Computed values

intermediate formed during Ga–Sb scission of GaCl2(H2O)-SbH2 (GaSb model cluster) by OH⁻ in water, 3 further explicit waters, etchant at 1 mol/L, hydrolysis; at this point: with the bond broken and no new group other than water on the metal by B3LYP-D4/C-PCM → gallium–antimony separation along the bond to the leaving group 4.543 Å